Calculated properties

Bi3Ca8SbO2 in Amm2
functional: rSCAN
remark: doubtful: it includes the strain energy of another functional's geometry
energy of mixing ΔE_mix (reference states: Ca4Sb2O and Ca4Bi2O, both in space group I4/mmm): 0.266 meV/atom